r2SCANh gives alpha-Mg₃Sb₂ a ΔH_f of -0.5 eV/atom. Experimentally, it has a formation enthalpy of -68.1 kcal/mol. r2SCAN+U predicts that NaSr₂CrF₈ (P2₁/c, #14) has a ΔH_f of -3.7 eV/atom. PBEsol gives the (101̄2) surface of Nb₄V₃Mn₁₁ (P3̄m1, #164) a specific surface energy of 3.2 J m⁻². r2SCAN predicts that Ru₂CuSn (Ama2, #40) has a ρ of 10.33 g cm⁻³, an E_hull (compound itself excluded from the hull) of 93 meV per atom, a cohesive energy of 4.91 eV/atom and a Fermi-level density of states of 0.59 per eV per atom. r2SCAN predicts that Ca₃In₃O₄ (P3̄m1, #164) (nonmagnetic calculation) has a ρ of 5.24 g cm⁻³, a cohesive energy of 4.61 eV/atom and a Fermi-level density of states of 0.109 per eV per atom. r2SCAN+U predicts that the (001) surface of K₂Mn₇Fe₄O₂₀(OH)₂ (C2/m, #12) has a specific surface energy of 0.8 J m⁻². r2SCAN predicts that the (001) surface of LiCN (Cmcm, #63) has a work function φ of 2.8 eV. r2SCAN gives Y₂Zr₂O₇ (P1, #1) a ρ of 5.45 g cm⁻³, an E_hull (compound itself excluded from the hull) of 31 meV per atom and a cohesive energy of 7.39 eV/atom.